Calculated properties

r2SCAN on HSE06 geometries predicts that a F–vacancy defect pair (F_O–V_Zn) in ZnO (charge +1, spin 1, about Cs symmetry, nucleus: Zn with 4 O at 1.94 to 2.01 Å, 2.01 Å from the atom with the most spin, mean of 2 alike, the lower in isotropic coupling's size of 2 such) (remark: the isotropic part lacks core polarization) has an a_iso(⁶⁷Zn) of -10.1 MHz and an axial component (A∥ − A_iso)/2 of the ⁶⁷Zn hyperfine tensor of 1.32 MHz.